Calculations on Zn2Cd3Sn3O8 (P4mm) with RPBE+D3 yield an electronic density of states near the Fermi level (within about 0.4 eV) of 0.166 states/eV per atom.
Calculations on Sc2InN3 (P-3m1) with DFT-PBE yield a conduction-band effective mass of 0.53 mₑ.